Calculated properties

MS1 predicts that NaFeF6 in R-3, no. 148 (remark: doubtful) has an electron effective mass m* of 5.81 m₀.

r²SCAN gives barium titanium selenide (BaTiSe3) in P3m1, no. 156 an electron effective mass m* of 0.94 m₀.

r²SCAN gives K3Na2AuO2Te in P-4m2, no. 115 (under biaxial strain of -1% in the (001) plane) an electron effective mass m* of 1.03 m₀.

mBJ gives Cu2InGaS4 in I-42m, no. 121 (P = 6 GPa) an electron effective mass m* of 0.24 m₀.

r²SCAN gives Ge2Bi2Se5 in Cm, no. 8 an electron effective mass m* of 0.17 m₀.

HSE06 predicts that MgCdZn4Se6 in P3m1, no. 156 has an electron effective mass m* of 0.14 m₀.

r²SCAN gives Hf2PtNiGe2 in R3m (remark: doubtful: two programs disagree under PBEsol) an electron effective mass m* of 0.72 m₀.

GGA-PBEsol predicts that Ca4N2HCl in R-3m, no. 166 has an electron effective mass m* of 0.77 m₀.

r2SCAN+D3(BJ) gives TaNb2Se6H3 in Cc, no. 9 an electron effective mass m* of 0.62 m₀.

TASK gives chalcopyrite-type CuPN2 (under biaxial strain of +0.8% in the (100) plane) an electron effective mass m* of 0.39 m₀.

HSE06 gives Li5PTe in P4/mmm an electron effective mass m* of 0.40 m₀.

r2SCAN+D3(BJ) predicts that 1T-platinum disulfide in P-3m1, no. 164 (under biaxial strain of +3% in the (10-10) plane) has an electron effective mass m* of 0.32 m₀.